reduced-density amorphous InGaZnO4 (ρ = 5.24 g cm⁻³), defect-free quenched configuration #4 / r2SCAN ΔSCF (remark: such values missed their lab check; a learned potential made the glass) / change in the mean O 1s − In 3d binding energy difference relative to crystalline In2O3: 0.15 eV / shift in the mean binding-energy separation (O 1s minus Ga 2p) with respect to crystalline β-Ga2O3: -0.21 eV / change in the mean O 1s − Zn 2p binding energy difference relative to crystalline ZnO: -0.30 eV